Task: estimate the transition-state theory on optB88-vdW//r2SCAN+rVV10 result for the reaction O-H* + Ru(EtCp)2 → O-Ru(EtCp)* + EtCpH (Ru(EtCp)2 = bis(ethylcyclopentadienyl)ruthenium) at a full inhibitor layer of butanethiol (bound by BuSH + OH* → C4H9S* + H2O; 3.3 per nm²), less one molecule per cell, on amorphous HfO2 with 6.7 OH per nm² (1.19 nm² cell, gas at 10 Pa) (remark: not checked against measurements; a lower path may exist; one patch of a glass that a learned potential made; the product can fall back, so it assumes a further step that takes 1 s; with estimated vibrations).
Answer: base-10 logarithm of the per-site net rate in s⁻¹ at 150 °C, assuming no competing reactions -15.4, base-10 logarithm of the per-site net rate in s⁻¹ at 250 °C, assuming no competing reactions -12.6 and base-10 logarithm of the per-site net rate in s⁻¹ at 350 °C, assuming no competing reactions -10.0

Task: estimate the r2SCAN meta-GGA result for an O atom (bonded to 2 In, 1 Ga and 1 Zn; 3.73 Å from the defect) (the lower in coupling of 2 such) at interstitial H (charge +1; as a hydroxyl; nearest metals Zn at 2.3 Å, Zn at 2.4 Å, In at 2.5 Å, Ga at 2.7 Å and Ga at 3.4 Å) in low-density a-InGaZnO$_4$ model with ρ = 5.53 g·cm⁻³ (remark: such values missed their lab check; a learned potential made the glass).
Answer: oxygen-17 quadrupolar coupling C_Q 2.77 MHz and EFG tensor asymmetry 0.36

Q: What does r2SCAN+rVV10 give for the etch step (*O)SiF3 + H2O(g) → *OH + SiF3(OH)(g) (H2O breaking the last Si-O back bond; once the site has reacted with 2 HF) on amorphous SiO$_2$ with an OH coverage of 4.1 nm⁻² (1.45 nm² cell, Si site starting with 1.57, 1.57 and 1.57 Å bonds to F and one 1.59 Å bond to O) (remark: one patch of a glass that a learned potential made; one site of one small amorphous model; the surface is metastable, as it has a lower form)?
A: The Bader charge of the reacting Si atom at the transition state is 3.37 e and the Bader charge of the reacting H atom at the transition state is 0.65 e.

Task: estimate the r2SCAN+rVV10 on rescaled rev-vdW-DF2 geometries result for outward diffusion of N at the stepped Ir(211) surface (1.4 N atoms/nm², from its most stable site 2.15 to 4.3 Å deep to that up to 2.15 Å deep).
Answer: overall electronic energy barrier (w/o ZPVE) 1.85 eV

Q: What does rev-vdW-DF2 give for the dissociation of adsorbed CH$_3$CNHCH into adsorbed CH$_3$CNHC and H on Ru(10$\bar{1}$5) (remark: this method missed its lab check)?
A: The reaction barrier measured from the adsorbed reactant is 0.40 eV.

Q: What does rev-vdW-DF2 give for the Ru_n cluster (n = 3) on Si$_{0.5}$Ge$_{0.5}$(100)-(2×1) precovered with one H per dimerized surface atom (lowest-energy configuration found, surface reaction allowed) (remark: the same calculation in r2SCAN+rVV10 missed its lab check; may include a change of the surface itself; an atom lies within the surface; it reacts with the surface, and a lower structure may well be missing)?
A: The formation energy per atom with respect to bulk metal is 1.46 eV and the E$_{bind}$ per atom, free-atom reference (positive = stable) is 5.70 eV.

Q: What does r2SCAN+rVV10 give for the band of the Si-H stretch of SiH2 bonded to two Si (2 modes per cell) at the reacting site after the step Si2H6(g) → Si2H5* + H* (at the two atoms of one dimer (bare Si and bare Si)) on bare Si(001)-2×1 (2.4 nm² surface cell) (remark: the product may have lower forms)?
A: The minimum harmonic wavenumber among the band's modes is 2174 cm^-1, the maximum harmonic wavenumber among the band's modes is 2205 cm^-1, the harmonic vibrational frequency for an electric field normal to the surface is 2190 cm^-1 and the infrared absorption wavenumber (harmonic approx., in-plane field) is 2181 cm^-1.

Task: estimate the rev-vdW-DF2 result for the band of the symmetric N-H stretch of weakly hydrogen-bonded NH2 bonded to Si (the higher in wavenumber of 2 such; 3 modes per cell) at the reacting site after the step N-H* + MoCl5 → N-MoCl4* + HCl on (0001) surface of β-Si$_3$N$_4$ bearing 6.0 NH$_2$ and 6.0 NH per square nanometer (1.5 nm² surface cell) (remark: the product may have lower forms).
Answer: average length of the bonds undergoing the stretching vibration 1.021 Å